DFT results

With r2SCAN+rVV10, we obtain for the Ge1 Te5 Zn4(152) surface [Imm2, No. 44] a surface energy of 0.33 J/m². Calculations on the (112) surface of MgIn2Ti(BO3)4 [P-1] with DFT (r2SCAN) yield a surface energy of 0.88 J/m². With r2SCAN+rVV10, we obtain for the Bi2 Se3(10-10) surface [P6_3mc, No. 186] a surface energy of 0.56 J/m². With DFT (r2SCAN), we obtain for the N4 V9(11-23) surface [R-3m, No. 166] a surface energy of 2.84 J/m². With r2SCAN+rVV10, we obtain for the Al1 O4 Sb1(110) surface [P-42_1m, No. 113] a surface energy of 1.61 J/m². Calculations on the Hf1 Nb2 Os2 Ta2 W12(60-1) surface [C2/m, No. 12] with DFT (r2SCAN) yield a surface energy of 3.49 J/m². With DFT (r2SCAN), we obtain for the B2 Gd1(10-11) surface [P6/mmm, No. 191] a surface energy of 1.65 J/m². Calculations on the La1 Ni8 Pr1 Ru2(021) surface [C222, No. 21] with DFT (r2SCAN) yield a surface energy of 1.89 J/m². With r2SCAN+rVV10, we obtain for the (301) surface of RbNaAgSbSe4 [I-4] (remark: perhaps lowered by a distortion) a surface energy of 0.34 J/m². Calculations on the S1 Se1 V1(11-23) surface [R3m, No. 160] with DFT (r2SCAN) yield a surface energy of 0.27 J/m². With DFT (r2SCAN), we obtain for the H1 Li23 N8(110) surface [Pmn2_1, No. 31] a surface energy of 0.94 J/m². With DFT (PBEsol), we obtain for the (01-12) surface of SrZr2N3 [P-3m1] a surface energy of 1.11 J/m².